Computed values

orthorhombic Hf3Ir5 [No. 55]; LAK; N(E) within ~0.4 eV of EF 0.353 states/eV per atom
tetragonal Sr2MgIr4Ge3 [No. 115]; MS-PBEl; N(E) within ~0.4 eV of EF 0.367 states/eV per atom
ZrIn2Al [I4/mmm]; PBEsol; N(E) within ~0.4 eV of EF 0.353 states/eV per atom
orthorhombic TiNb2Al9 [No. 69], neutral O_i, 36-atom cell; r2SCAN+D3(BJ); N(E) within ~0.4 eV of EF 0.286 states/eV per atom